- vacuum-separated ZrO2 (011) slab containing 8 cation planes and constructed from the non-centrosymmetric orthorhombic structure (space group Pca2_1), polar axis c, 1×2 cell, with 3 × (OH⁻ added on the positive face and H⁺ added on the negative face) per 76 Å² cell: r²SCAN on r²SCAN+rVV10 geometries (remark: not checked against measurements; includes the effect of the field from its faces' net charge; it may have no barrier to the lower form; only metastable) surface excess energy per unit area relative to the parent crystal and gaseous H2O at 0 K, averaged over both sides 0.934 J/m2, excess energy over the bulk monoclinic (P21/c) polymorph and free H2O molecules at 0 K 325.6 meV per cation